Simulation summary

Ta2CuRuNi2Ga2 [C222] by DFT (PBEsol) => lowest optical phonon at the zone centre (negative if imaginary) 51.76 cm⁻¹
aluminum gallium nitride (AlGaN2) [R3m, no. 160] by SCAN => theoretical smallest direct gap 2.991 eV
Ti2Te [P63/mmc] by mBEEF => energy of formation -0.3 eV/atom
hafnium niobium titanium carbide (HfNbTi2C4) [Pmm2, no. 25] by PET-OMAD-S (machine-learned potential) => volume 11 Å³/atom
TaNbCSe2 [P3m1] by HSE06+D3(BJ) (remark: without LO-TO splitting) => top optical phonon 622 cm-1
lanthanum nickel boride (LaNi2B2) [C2/c, no. 15] by MACE-MPA-0 (machine-learned potential) => shear modulus (Hill average) 48.35 GPa, Young's modulus (Hill average) 127.3 GPa, Poisson's ratio (Hill average) 0.317, longitudinal speed of sound in a polycrystal 5.061 km/s, transverse speed of sound in a polycrystal 2.621 km/s, elastic Debye temperature 370.4 K
VMo2SiC4 [P3m1, no. 156] by DFT (r2SCAN) => resistivity from phonons at 300 K (in the basal plane) 47.12 μΩ cm, resistivity from phonons at 300 K (along c) 323.1 μΩ cm, electron-phonon coupling constant λ 0.637, electrons' mean free path at 300 K 4.154 nm
Sn3Ge [Fm-3m] by r2SCAN+rVV10 (remark: doubtful: the k-mesh, or the interpolation on it, may be too coarse) => density of states within about 0.2 eV of the Fermi level 0.483 states/eV per atom, mean Fermi velocity 13.44 10⁵ m/s
scandium indium selenide (ScInSe2) [P6_3/mmc, no. 194], +2% biaxial strain parallel to (0001) by r2SCAN+rVV10 => energy relative to the unstrained cell 5.675 meV/atom, mean in-plane stress, positive in tension 1.768 GPa
PtAg5 intermetallic [P2/m, no. 10] by hybrid DFT (HSE06) => density of states within about 0.4 eV of the Fermi level 0.221 states/eV per atom
KNaAg2C4N4 [P2/m, no. 10], pressurized to 4 GPa by PET-OMat-S (machine-learned potential) => lowest optical phonon at the zone centre (negative if imaginary) 26.57 cm⁻¹
ZrPt2S5Se [P3m1, no. 156] by r2SCAN+D3(BJ) => mean electron mass 0.51 m_e